Simulation summary

At the HSE06@PBE level, ZnCdTe₂ (space group R3m) (-4.5% biaxial strain in the (0001) plane, other dimensions held) shows a theoretical VBM–CBM gap of 1.77 eV.
At the GGA-PBEsol level, GaAl₂Sc₃N₆ (space group Pmm2) shows a theoretical VBM–CBM gap of 0.84 eV.
According to PBEsol0, GaAg₂LuO₄ (space group P1̄) (P-1 order) has a theoretical VBM–CBM gap of 3.19 eV.
At the r²SCAN level, MnNbN (space group I4̄m2) shows a theoretical VBM–CBM gap of 0.00 eV.
When MgSiO3 (enstatite, Pbca) is measured, the band gap is 8.8 eV (300 K, normal-incidence specular reflectance). At the r²SCAN level, MgSiO3 (space group R32) shows a theoretical VBM–CBM gap of 5.95 eV.
At the optB88-vdW level, TiSiO4 (space group P2) (at 5 GPa) shows a theoretical VBM–CBM gap of 3.52 eV.
At the GGA-PBE level, Tl2BiAsSnS6 (space group P3) shows a theoretical VBM–CBM gap of 0.73 eV.
Measurements on GaN (F-43m) find a band gap of 3.23 eV (cubic, 300 K). According to PBE0, zinc blende gallium mononitride (space group F4̄3m) has a theoretical VBM–CBM gap of 3.37 eV.
According to GGA-PBEsol, spinel Ti₂MgO₄ (-0.8% biaxial strain in the (001) plane) has a theoretical VBM–CBM gap of 0.00 eV.
At the r2SCAN+rVV10 level, Pt₂SSeTe₂ (space group Pm) (-2% biaxial strain in the (001) plane) shows a theoretical VBM–CBM gap of 0.00 eV.
According to GGA-PBEsol, K4ZnP2 (space group C2221) (+4.5% biaxial strain in the (001) plane) has a theoretical VBM–CBM gap of 1.00 eV.
According to GGA-PBEsol, AlGaCu (space group Fmmm) (-1.5% biaxial strain in the (001) plane) has a theoretical VBM–CBM gap of 0.00 eV.
According to GGA-PBEsol, Co₈Mo₃Ti (space group P4̄m2) (+1% biaxial strain in the (001) plane) has a theoretical VBM–CBM gap of 0.00 eV.
According to DFT-LDA, AgCa (space group Cmcm) (+0.5% biaxial strain in the (001) plane) has a theoretical VBM–CBM gap of 0.00 eV.
At the LDA (VWN) level, Ni₄Zr₄GeSi₃ (space group Pm) shows a theoretical VBM–CBM gap of 0.00 eV.
According to PBE0@PBE, LiF₂H (space group R3̄m) (+2% biaxial strain in the (0001) plane) has a theoretical VBM–CBM gap of 10.91 eV.